Task: estimate the r2SCAN result for ScSi2NbO8 (space group #82).
Answer: formation enthalpy -3.09 eV per atom

Q: What does HSE06 give for Mg2SiGeAs4 (space group #82)?
A: The formation enthalpy is -0.38 eV per atom.

Q: What does rSCAN give for the lanthanum indium fluoride LaInF6 (space group #225) (remark: doubtful: it includes the strain energy of another functional's geometry)?
A: The formation enthalpy is -3.57 eV per atom.

Task: estimate the AM05 result for the magnesium ruthenium cobalt silicide MgRuCoSi (space group #216).
Answer: formation enthalpy -0.34 eV per atom